Calculated properties

With PET-OMat-S (machine-learned potential), we obtain for NbWGeSi3 [Amm2, #38] (+1.2% biaxial strain in the (100) plane) a volume per atom of 14.9 Å^3/atom.
With PBE, we obtain for Pb2ZrHfO6 [P4mm, #99] (-0.5% biaxial strain in the (001) plane) a lattice constant a of 4.134 Å, a lattice parameter c of 8.584 Å, a mass density of 8.829 g cm⁻³, a ⟨dNN⟩ of 2.148 Å, a shortest O nearest-neighbour distance of 1.976 Å and a first-shell O bond distance (max.) of 2.279 Å.
Calculations on MgZn5S6 [Cm, #8] (at 8 GPa) with MACE-MPA-0 (machine-learned potential) yield a volume per atom of 18.8 Å^3/atom.
Calculations on Cs2TaNbO6 [P4/mmm, #123] with r2SCAN (remark: doubtful: it includes the strain energy of another functional's geometry) yield a formation energy of -2.54 eV per atom.